Task: estimate the r²SCAN with HSE06's shift result for amorphous Sn0.73Zr0.27O2 (remark: a learned potential made the glass).
Answer: calculated Tauc gap 3.15 eV and refractive index at 633 nm 2.051

Task: estimate the r²SCAN with HSE06's shift result for glassy Ge32Se43S25 (at.%) (remark: a learned potential made the glass; this method failed a lab check: Tauc gap, between like materials).
Answer: calculated Tauc gap 1.76 eV

Task: estimate the r²SCAN with HSE06's shift result for amorphous As26Ge22Te52 (remark: a learned potential made the glass; this method failed a lab check: Tauc gap, between like materials).
Answer: calculated Tauc gap 0.661 eV

Task: estimate the r²SCAN with HSE06's shift result for amorphous Hf0.56La0.39Sc0.05O1.78 (remark: a learned potential made the glass).
Answer: calculated Tauc gap 5.51 eV and refractive index at 633 nm 2.048

Q: What does r²SCAN with HSE06's shift give for amorphous Al92Si8 oxide (remark: a learned potential made the glass)?
A: The calculated Tauc gap is 5.63 eV and the refractive index at 633 nm is 1.682.

Task: estimate the r²SCAN with HSE06's shift result for amorphous Hf0.45La0.39Zr0.16O1.8 (remark: a learned potential made the glass).
Answer: calculated Tauc gap 5.40 eV and refractive index at 633 nm 2.079

Task: estimate the r²SCAN with HSE06's shift result for amorphous Zr0.34Al0.33La0.33O1.67 (remark: a learned potential made the glass).
Answer: calculated Tauc gap 5.46 eV and refractive index at 633 nm 1.965

Task: estimate the r²SCAN with HSE06's shift result for amorphous Hf44Zr39Sc17 oxide (remark: a learned potential made the glass).
Answer: calculated Tauc gap 5.30 eV and refractive index at 633 nm 2.099

Task: estimate the r²SCAN with HSE06's shift result for amorphous Ge0.33Te0.08Se0.59 (remark: a learned potential made the glass; this method failed a lab check: Tauc gap, between like materials).
Answer: calculated Tauc gap 1.31 eV

Q: What does r²SCAN with HSE06's shift give for amorphous Si62Al22Ca16 oxynitride with 34% N (remark: a learned potential made the glass)?
A: The calculated Tauc gap is 5.36 eV and the refractive index at 633 nm is 1.736.

Task: estimate the r²SCAN with HSE06's shift result for amorphous Si0.67P0.2Zr0.13O2.1 (remark: a learned potential made the glass).
Answer: calculated Tauc gap 6.12 eV and refractive index at 633 nm 1.547

Task: estimate the r²SCAN with HSE06's shift result for amorphous As42Ge21Te37 (remark: a learned potential made the glass; this method failed a lab check: Tauc gap, between like materials).
Answer: calculated Tauc gap 0.730 eV

Q: What does r²SCAN with HSE06's shift give for amorphous Al0.43Hf0.3Si0.16Sc0.11O1.73 (remark: a learned potential made the glass)?
A: The calculated Tauc gap is 5.94 eV and the refractive index at 633 nm is 1.816.

Task: estimate the r²SCAN with HSE06's shift result for amorphous Hf0.27Ta0.27Ti0.24Nb0.22O2.25 (remark: a learned potential made the glass).
Answer: calculated Tauc gap 4.33 eV and refractive index at 633 nm 2.177

Task: estimate the r²SCAN with HSE06's shift result for amorphous silicon calcium oxynitride (Ca/(Si+Ca) = 0.37, N/(N+O) = 0.48) (remark: a learned potential made the glass).
Answer: calculated Tauc gap 5.08 eV and refractive index at 633 nm 1.836

Task: estimate the r²SCAN with HSE06's shift result for amorphous Ge44Nb32Si24 oxide (remark: a learned potential made the glass).
Answer: calculated Tauc gap 4.63 eV and refractive index at 633 nm 1.732